Calculated properties

Within r2SCAN+rVV10 with HSE06 band edges, the SnF4(001)/PbBi2S4(001) interface (remark: this method missed its lab check) is found to have a conduction offset (film less substrate) of -0.76 eV.
Within r2SCAN+rVV10, triclinic Br6PaSe4 (P-1) is found to have a distance to the next valence band of its spin of 1.34 eV.
The 193Ir Mössbauer parameters of rhombohedral IrS8Sn3 (R-3m) was studied in r2SCAN+rVV10, where its quadrupole splitting (Ir) equals 0.99 mm/s, its field gradient Vzz (Ir) equals 6.43 ×10²¹ V/m² and its field gradient's asymmetry (Ir) equals 0.00.
Within DFT-r2SCAN, Ba4Ag3Au (Pmm2) is found to have a field gradient Vzz (Au) of 10.7 ×10²¹ V/m², a field gradient's asymmetry (Au) of 0.76, a quadrupole coupling size (Au) of 142 MHz and a highest NQR line (Au) of 77.3 MHz.
Interstitial O in ilmenite-type ZnSnO3 (R-3) was studied in r2SCAN with HSE06 band edges, where its transition level above valence band (+2/+1) equals 0.65 eV.
The 197Au Mössbauer spectrum of Pd9AuIn2 (P4/mmm) was studied in DFT-r2SCAN, where its quadrupole splitting (Au) equals 0.14 mm/s, its field gradient Vzz (Au) equals 1.27 ×10²¹ V/m² and its field gradient's asymmetry (Au) equals 0.00.
The 197Au Mössbauer parameters of tetragonal AgAuIn2Se4 (I-42m) was studied in r2SCAN+rVV10, where its quadrupole splitting (Au) equals -0.65 mm/s, its field gradient Vzz (Au) equals -6.14 ×10²¹ V/m² and its field gradient's asymmetry (Au) equals 0.00.
Free holes in orthorhombic zirconium diarsenide (Pnma) was studied in r2SCAN + SOC (remark: The undoped crystal's own electrons and holes change the coefficient by 10 μV/K or more up to 10²⁰ per cm³ at 300 K, up to 10²¹ at 600 K and up to 10²¹ at 900 K, and the second set's often at heavier doping and lower temperature too. Those values, of which some even have their sign reversed, hang on the overlap, and on giving electrons and holes the same relaxation time. r2SCAN can close a real gap. HSE06 gives these bands no gap), where its Seebeck coefficient at 300 K (doping 1e+19 per cm³) equals -12 μV/K.